DFT results

Formula & Theory & Remark & Energy of the defect at the boundary minus that of the same defect in bulk NiAl [eV] \\
\hline
diffusion of the Ni vacancy along the Σ5 (310)[001] symmetric tilt grain boundary in CsCl-type NiAl & PBEsol & not checked against measurements & -0.07 \\